Calculated properties

bare W(110) surface, surface W atom (bonded to H and 10 W; level with the adsorbate-free surface's top heavy atom; one of 2 alike) beside reacted SiH4 (split into SiH3 (on W) and H (on W)), coverage 0.88 × 10¹⁴ cm⁻² / r²SCAN on r²SCAN+rVV10 geometries (remark: other products may be lower) / Bader charge of W (ground state): 0.12 e / Bader charge of W (with the core hole, counting its charge): -0.46 e / range of the initial-state W 4f7/2 shifts over the like atoms (highest less lowest): 0.11 eV